{"compound": "Sr2PtIn6", "space_group": "P-3m1, no. 164", "method": "DFT (r2SCAN)", "formation energy per atom [eV atom⁻¹]": -0.5}
{"compound": "KNa2VO4", "space_group": "I-42m", "method": "DFT-PBEsol", "formation energy per atom [eV atom⁻¹]": -2.2}
{"compound": "Y8O3N", "space_group": "C222, no. 21", "method": "SevenNet-0 (machine-learned potential)", "formation energy per atom [eV atom⁻¹]": -1.8}
{"compound": "SrPb2Sn3Se9", "space_group": "C2, no. 5", "method": "DFT (r2SCAN)", "remark": "doubtful: it includes the strain energy of another functional's geometry", "formation energy per atom [eV atom⁻¹]": -0.5}
{"compound": "K2H4CdCr2O10", "space_group": "P-1, no. 2", "method": "DFT-PBEsol", "formation energy per atom [eV atom⁻¹]": -1.6}
{"compound": "Ba2SiTe4", "space_group": "P21/m, no. 11", "method": "GAM", "formation energy per atom [eV atom⁻¹]": -0.9}
{"compound": "Na3LiN12", "space_group": "C2/m", "method": "PET-MAD-S 1.6 (machine-learned potential)", "formation energy per atom [eV atom⁻¹]": -0.2}
{"compound": "Ti2FePtSb2", "space_group": "I-42d, no. 122", "method": "DFT (r2SCAN)", "formation energy per atom [eV atom⁻¹]": -0.7}
{"compound": "CuClI", "space_group": "C2/m, no. 12", "system": "nanosheet, 1L", "method": "rev-vdW-DF2", "formation energy per atom [eV atom⁻¹]": -0.5}
{"compound": "Pt4PdZn5", "space_group": "P4/mmm", "method": "DFT-PBEsol", "formation energy per atom [eV atom⁻¹]": -0.6}
{"compound": "Al4Si2SeS", "space_group": "I-4, no. 82", "method": "DFT-PBEsol", "formation energy per atom [eV atom⁻¹]": -0.3}
{"compound": "V2NiCu", "space_group": "P4/mmm, no. 123", "method": "MACE-MPA-0 (machine-learned potential)", "formation energy per atom [eV atom⁻¹]": 0.0}
{"compound": "LaAuAlGa5", "space_group": "P4mm, no. 99", "method": "DFT-PBEsol", "formation energy per atom [eV atom⁻¹]": -0.4}
{"compound": "Nb2Sn3S6Se4", "space_group": "Cm, no. 8", "system": "nanosheet, 1L", "method": "MACE-MPA-0+D3(BJ) (machine-learned potential)", "formation energy per atom [eV atom⁻¹]": -0.5}
{"compound": "Cs4RuO4", "space_group": "I4/m, no. 87", "method": "hybrid DFT (HSE06)", "remark": "not the ground state", "formation energy per atom [eV atom⁻¹]": -1.2}
{"compound": "NbO2", "space_group": "Cmcm, no. 63", "method": "optB88-vdW", "remark": "doubtful: it includes the strain energy of another functional's geometry", "formation energy per atom [eV atom⁻¹]": -2.7, "observed": "NbO2 (I41/a): formation enthalpy = -795.7 kJ/mol, or -2.749 eV/atom (298 K)"}
{"compound": "Ba8AuIn2", "space_group": "C2/m, no. 12", "method": "r²SCAN+SOC", "formation energy per atom [eV atom⁻¹]": -0.4}
{"compound": "K4BeP2", "space_group": "R-3m, no. 166", "method": "vdW-DF3-opt1", "remark": "doubtful: it includes the strain energy of another functional's geometry", "formation energy per atom [eV atom⁻¹]": -0.4}
{"compound": "Mg4La2PdPt", "space_group": "Amm2, no. 38", "method": "DFT (LDA)", "remark": "doubtful: it includes the strain energy of another functional's geometry", "formation energy per atom [eV atom⁻¹]": -0.6}
{"compound": "PtPd4Ag3Au", "space_group": "Imm2, no. 44", "method": "PET-OMAD-S (machine-learned potential)", "formation energy per atom [eV atom⁻¹]": 0.0}
{"compound": "Zr5Zn", "space_group": "P4/mmm, no. 123", "method": "hybrid DFT (HSE06)", "remark": "doubtful: it includes the strain energy of another functional's geometry", "formation energy per atom [eV atom⁻¹]": 0.0}
{"compound": "Al2SiS", "space_group": "I-42d", "method": "DFT (r2SCAN)", "formation energy per atom [eV atom⁻¹]": -0.5}
{"compound": "Pt3TeSe4S", "space_group": "Cm", "method": "rev-vdW-DF2", "formation energy per atom [eV atom⁻¹]": -0.4}
{"compound": "Nb9TeSe5", "space_group": "Fmm2, no. 42", "method": "PET-MAD-S 1.6 (machine-learned potential)", "remark": "doubtful: it includes the strain energy of another functional's geometry", "formation energy per atom [eV atom⁻¹]": -0.7}
{"compound": "AgCd2GaO4", "space_group": "I-42m, no. 121", "method": "DFT (LDA)", "remark": "doubtful: it includes the strain energy of another functional's geometry", "formation energy per atom [eV atom⁻¹]": -1.2}
{"compound": "Zr2In3", "space_group": "P4/m", "method": "hybrid DFT (HSE06)", "formation energy per atom [eV atom⁻¹]": -0.4}
{"compound": "BaPb2Zr3O9", "space_group": "C2, no. 5", "method": "DFT-PBEsol", "formation energy per atom [eV atom⁻¹]": -2.8}
{"compound": "La3In2Ge", "space_group": "P-3m1", "method": "hybrid DFT (HSE06)", "remark": "doubtful: it includes the strain energy of another functional's geometry", "formation energy per atom [eV atom⁻¹]": -0.7}
{"compound": "RuNi4", "space_group": "Immm", "method": "DFT (r2SCAN)", "remark": "doubtful: it includes the strain energy of another functional's geometry", "formation energy per atom [eV atom⁻¹]": 0.1}
{"compound": "Sb4S2SeTe3", "space_group": "Cm, no. 8", "method": "rVV10", "formation energy per atom [eV atom⁻¹]": -0.2}
{"compound": "ZrRhPdAl", "space_group": "I-4m2, no. 119", "method": "r²SCAN-L", "remark": "doubtful: it includes the strain energy of another functional's geometry", "formation energy per atom [eV atom⁻¹]": -0.8}
{"compound": "Hf4GePN2", "space_group": "P-6m2", "method": "hybrid DFT (HSE06)", "remark": "doubtful: it includes the strain energy of another functional's geometry", "formation energy per atom [eV atom⁻¹]": -1.3}